First-principles data

## amorphous Al2O3 with 7.2×10¹⁴ OH/cm², reaction O-H* + ZnEt2 → O-ZnEt* + C2H6 (ZnEt2 = diethylzinc) at a full inhibitor layer of (dimethylamino)trimethylsilane (bound by SiMe3(NMe2) + H* → SiC3H9* + C2H7N; 2.7 per nm²), less one molecule per cell,, 1.11 nm² supercell, gas pressure 10 Pa
transition-state theory on r2SCAN+rVV10 results
remark: not checked against measurements; one patch of a glass that a learned potential made; the slab has a lower form; with estimated vibrations
E_a(from adsorbed state, 250 °C) in the Arrhenius rate law: 0.42 eV
log10 of the attempt frequency for reaction from the adsorbed state in s⁻¹ at 250 °C: 13.2
lg(k/s⁻¹) for the reaction starting from the adsorbed state, 250 °C: 9.1
log10 of the reverse rate constant in s⁻¹ at 250 °C: -4.9
Arrhenius-form activation energy for release of the gaseous product from the surface at 250 °C: 0.30 eV
lg(A/s⁻¹), desorption of the gaseous product, T = 250 °C: 14.9

## hydroxylated hexagonal La2O3(0001), with 10.0 OH per nm², reaction Ru(dmbd)(CO)3 → RuC9H10O3* (in which the surface's O-H bond parts; Ru(dmbd)(CO)3 = tricarbonyl(2,3-dimethylbutadiene)ruthenium), 1.20 nm² cell, gas at 10 Pa
transition-state theory on ωB97M-V//r2SCAN+rVV10 results
remark: r2SCAN+rVV10 missed its lab check on sticking probabilities; the slab has a lower form; the surface has many forms, and lower ones may exist
E_a(from adsorbed state, 250 °C) in the Arrhenius rate law: 0.74 eV
lg(k/s⁻¹) for the reaction starting from the adsorbed state, 250 °C: 4.4
log10 of the reverse rate constant in s⁻¹ at 250 °C: 5.0
log10 of the forward rate per site in s⁻¹ at 250 °C, ignoring the reverse reaction: -2.1

## clean Cu(111), reaction HfCp(OMe)3 → Hf(C5H5)(OMe)2* + OMe* (HfCp(OMe)3 = (cyclopentadienyl)trimethoxohafnium) at a full inhibitor layer of butanethiol (bound by BuSH → C4H9S* + ½ H2; 6.1 per nm²), less one molecule per cell,, 1.48 nm² supercell, gas pressure 10 Pa
transition-state theory on optB88-vdW//r2SCAN+rVV10 results
remark: not checked against measurements; the inhibitors move aside, over an unknown barrier; with estimated vibrations
E_a(from adsorbed state, 250 °C) in the Arrhenius rate law: 2.99 eV
lg(k/s⁻¹) for the reaction starting from the adsorbed state, 250 °C: -18.3
log10 of the forward rate per site in s⁻¹ at 250 °C, ignoring the reverse reaction: -23.5

## clean W(110), reaction Mo(cht)(CO)3 → C10H7MoO3* + H* (by C-H scission; Mo(cht)(CO)3 = tricarbonyl(cycloheptatriene)molybdenum) at a full inhibitor layer of 3-hexyne (bound by hexyne → C6H9* + ½ H2; 3.4 per nm²), 1.48 nm² supercell, gas pressure 10 Pa
transition-state theory on rev-vdW-DF2//r2SCAN+rVV10 results
remark: not checked against measurements; from a constrained structure, not a true saddle; the top may be a constrained point on the way into the layer; with estimated vibrations
E_a(from adsorbed state, 250 °C) in the Arrhenius rate law: 2.84 eV
lg(k/s⁻¹) for the reaction starting from the adsorbed state, 250 °C: -18.0
log10 of the reverse rate constant in s⁻¹ at 250 °C: 8.7
log10 of the reactive sticking probability at 250 °C: -32.0

## clean Ru(0001), reaction C3H7O* + H2 → iPrOH + H* at a full inhibitor layer of isopropanol (bound by iPrOH → C3H7O* + ½ H2; 3.8 per nm²), 1.57 nm² supercell, gas pressure 10 Pa
transition-state theory on optB88-vdW//r2SCAN+rVV10 results
remark: r2SCAN+rVV10 missed its lab check on layers' densities and losses; a lower path may exist; the adsorbed molecule has a nearly broken bond
E_a(from adsorbed state, 250 °C) in the Arrhenius rate law: 0.53 eV
lg(k/s⁻¹) for the reaction starting from the adsorbed state, 250 °C: 7.6

## amorphous HfO2 with 6.7×10¹⁴ OH/cm², reaction O-H* + GaMe3 → O-GaMe2* + CH4 (GaMe3 = trimethylgallium) at a full inhibitor layer of (dimethylamino)trimethylsilane (bound by SiMe3(NMe2) + H* → SiC3H9* + C2H7N; 2.5 per nm²), less one molecule per cell,, 1.19 nm² supercell, gas pressure 10 Pa
transition-state theory on r2SCAN+rVV10 results
remark: not checked against measurements; one patch of a glass that a learned potential made; with estimated vibrations
E_a(from adsorbed state, 250 °C) in the Arrhenius rate law: 0.32 eV
log10 of the attempt frequency for reaction from the adsorbed state in s⁻¹ at 250 °C: 13.1
lg(k/s⁻¹) for the reaction starting from the adsorbed state, 250 °C: 10.0
log10 of the reverse rate constant in s⁻¹ at 250 °C: -6.2
Arrhenius-form activation energy for release of the gaseous product from the surface at 250 °C: 0.15 eV
lg(A/s⁻¹), desorption of the gaseous product, T = 250 °C: 12.6

## bare TiN(100), reaction [C2H3O2]* + Ru(cymene)(chd) → [C2H3O2]Ru(cymene)* + chd (Ru(cymene)(chd) = (1,3-cyclohexadiene)(p-cymene)ruthenium) at a full inhibitor layer of acetic acid (bound by AcOH → C2H3O2* + ½ H2; 5.6 per nm²), 1.78 nm² cell, gas at 10 Pa
transition-state theory on r2SCAN+rVV10 results
remark: not checked against measurements; from a constrained structure, not a true saddle; its electronic state is in doubt; with estimated vibrations
E_a(from adsorbed state, 250 °C) in the Arrhenius rate law: 5.07 eV
log10 of the attempt frequency for reaction from the adsorbed state in s⁻¹ at 250 °C: 12.6
lg(k/s⁻¹) for the reaction starting from the adsorbed state, 250 °C: -36.2
log10 of the reactive sticking probability at 250 °C: -49.7

## amorphous SiO2 with 4.1 OH per nm², reaction Mo(MeCp)(CO)2(NO) → Mo(MeCp)(CO)(NO)* + CO (Mo(MeCp)(CO)2(NO) = dicarbonyl(methylcyclopentadienyl)(nitrosyl)molybdenum) at a full inhibitor layer of (dimethylamino)trimethylsilane (bound by SiMe3(NMe2) + H* → SiC3H9* + C2H7N; 2.8 per nm²), 1.45 nm² cell, gas at 10 Pa
transition-state theory on HSE06-D3(BJ)//r2SCAN+rVV10 results
remark: not checked against measurements; one patch of a glass that a learned potential made; the slab has a lower form; with estimated vibrations
E_a(from adsorbed state, 250 °C) in the Arrhenius rate law: 2.50 eV
lg(k/s⁻¹) for the reaction starting from the adsorbed state, 250 °C: -12.1
log10 of the reverse rate constant in s⁻¹ at 250 °C: 8.6
log10 of the reactive sticking probability at 250 °C: -24.8

## amorphous InGaZnO4 with 6.9×10¹⁴ OH/cm², reaction O-H* + Hf(NEtMe)4 → O-Hf(NEtMe)3* + HNEtMe (Hf(NEtMe)4 = tetrakis(ethylmethylamido)hafnium), 2.33 nm² supercell, gas pressure 10 Pa
transition-state theory on rev-vdW-DF2//r2SCAN+rVV10 results
remark: this method missed its lab check on sticking probabilities; includes a rearrangement of the surface; one patch of a glass that a learned potential made; other bonds change too; the adsorbed molecule has a nearly broken bond; the slab has a lower form
E_a(from adsorbed state, 250 °C) in the Arrhenius rate law: 0.01 eV
lg(k/s⁻¹) for the reaction starting from the adsorbed state, 250 °C: 12.7

## amorphous Ta2O5 with 4.7 OH per nm², functionalized through O-H* + Ru(cymene)(chd) → O-Ru(cymene)(chd·H)*, chd = cyclohexadiene, reaction Ru(cymene)(chd·H)* + H2 → RuH(cymene)* + chd·H2, 1.27 nm² supercell, gas pressure 10 Pa
transition-state theory on optB88-vdW//r2SCAN+rVV10 results
remark: not checked against measurements; a higher saddle may lie on the way; a lower path may exist; one patch of a glass that a learned potential made; other bonds change too; the saddle may be that of another motion; the slab has a lower form
E_a(from adsorbed state, 250 °C) in the Arrhenius rate law: 1.07 eV
lg(k/s⁻¹) for the reaction starting from the adsorbed state, 250 °C: 1.5
log10 of the reverse rate constant in s⁻¹ at 250 °C: 8.3
log10 of the reactive sticking probability at 250 °C: -11.4

## Si(100)-(2×1), with one H on each dimer atom, reaction C4H10O3P* + H2 → BuPO3H2 + H* at a full inhibitor layer of butylphosphonic acid (bound by BuPO3H2 + H* → PC4H10O3* + H2; 5.1 per nm²), 1.18 nm² cell, gas at 10 Pa
transition-state theory on rev-vdW-DF2//r2SCAN+rVV10 results
remark: r2SCAN+rVV10 missed its lab check on layers' densities and losses; an upper limit; from a constrained structure, not a true saddle; with estimated vibrations
E_a(from adsorbed state, 250 °C) in the Arrhenius rate law: 2.60 eV
lg(k/s⁻¹) for the reaction starting from the adsorbed state, 250 °C: -14.1
log10 of the reactive sticking probability at 250 °C: -26.4

## Mo(110) with a (2×1) overlayer of 0.5 ML O in threefold hollow sites, reaction Ru(tmm)(CO)3 → Ru(CO)3* + tmm* (Ru(tmm)(CO)3 = tricarbonyl(trimethylenemethane)ruthenium), 1.12 nm² supercell, gas pressure 10 Pa
transition-state theory on rev-vdW-DF2//r2SCAN+rVV10 results
remark: this method missed its lab check on sticking probabilities; a lower, reacted state exists; crowded by its periodic images; with estimated vibrations
E_a(from adsorbed state, 250 °C) in the Arrhenius rate law: 0.52 eV
lg(k/s⁻¹) for the reaction starting from the adsorbed state, 250 °C: 8.8
log10 of the reverse rate constant in s⁻¹ at 250 °C: 7.9
log10 of the forward rate per site in s⁻¹ at 250 °C, ignoring the reverse reaction: 0.2

## NH2/NH-terminated amorphous Si3N4 (4.3 NH2/nm², 4.3 NH/nm²), reaction [C8H17O3P]H* + HfCp(NMe2)3 → [C8H17O3P]Hf(C5H5)(NMe2)2* + HNMe2 (HfCp(NMe2)3 = (cyclopentadienyl)tris(dimethylamido)hafnium) at a full inhibitor layer of octylphosphonic acid (bound by OctPO3H2 + NH2* → PC8H18O3* + NH3; 4.3 per nm²), less one molecule per cell,, 1.16 nm² supercell, gas pressure 10 Pa
transition-state theory on ωB97M-V//r2SCAN+rVV10 results
remark: not checked against measurements; its edge-sharing tetrahedra may be unusually reactive; one patch of a glass that a learned potential made; the reference layer relaxed to a lower form; the slab has a lower form; with estimated vibrations
E_a(from adsorbed state, 250 °C) in the Arrhenius rate law: 1.31 eV
lg(k/s⁻¹) for the reaction starting from the adsorbed state, 250 °C: -3.6
log10 of the reverse rate constant in s⁻¹ at 250 °C: -3.4
Arrhenius-form activation energy for release of the gaseous product from the surface at 250 °C: 0.89 eV
log10(k_des/s⁻¹) of the gaseous product at 250 °C: 9.8
log10 of the reactive sticking probability at 250 °C: -15.6

## clean Ta(110), reaction Hf(NMe2)4 → C8H23HfN4* + H* (by C-H scission; Hf(NMe2)4 = tetrakis(dimethylamido)hafnium), 1.23 nm² supercell, gas pressure 10 Pa
transition-state theory on optB88-vdW//r2SCAN+rVV10 results
remark: r2SCAN+rVV10 missed its lab check on sticking probabilities
E_a(from adsorbed state, 250 °C) in the Arrhenius rate law: 0.35 eV
lg(k/s⁻¹) for the reaction starting from the adsorbed state, 250 °C: 9.2
log10 of the reverse rate constant in s⁻¹ at 250 °C: -3.5
log10 of the reactive sticking probability at 250 °C: 0.0

## hydroxylated monoclinic ZrO2(-111), with 4.5 bridging OH per nm², reaction Ru(acac)2(CO)2 → Ru(acac)(CO)2* + acac* (Ru(acac)2(CO)2 = bis(acetylacetonato)dicarbonylruthenium), 1.33 nm² cell, gas at 10 Pa
transition-state theory on ωB97M-V//r2SCAN+rVV10 results
remark: r2SCAN+rVV10 missed its lab check on sticking probabilities; a higher saddle may lie on the way; crowded by its periodic images; includes a rearrangement of the surface; the adsorbed molecule has a nearly broken bond
E_a(from adsorbed state, 250 °C) in the Arrhenius rate law: 1.35 eV
lg(k/s⁻¹) for the reaction starting from the adsorbed state, 250 °C: 1.0
log10 of the forward rate per site in s⁻¹ at 250 °C, ignoring the reverse reaction: 1.0

## amorphous MoO3 with 4.1 OH per nm² (a model of molybdenum's native oxide), reaction [C4H10O3P]* + Ru(tmm)(CO)3 → [C4H10O3P]Ru(tmm)(CO)2* + CO (Ru(tmm)(CO)3 = tricarbonyl(trimethylenemethane)ruthenium) at a full inhibitor layer of butylphosphonic acid (bound by BuPO3H2 + OH* → PC4H10O3* + H2O; 3.4 per nm²), less one molecule per cell,, 1.46 nm² cell, gas at 10 Pa
transition-state theory on optB88-vdW//r2SCAN+rVV10 results
remark: not checked against measurements; a structure isn't fully relaxed; from a constrained structure, not a true saddle; its electronic state is in doubt; may be too low, as electrons probably enter the slab's coarsely sampled conduction band; one patch of a glass that a learned potential made; the reference layer relaxed to a lower form; with estimated vibrations
E_a(from adsorbed state, 250 °C) in the Arrhenius rate law: 1.85 eV
lg(k/s⁻¹) for the reaction starting from the adsorbed state, 250 °C: -4.6
log10 of the reverse rate constant in s⁻¹ at 250 °C: 6.5
log10 of the reactive sticking probability at 250 °C: -14.8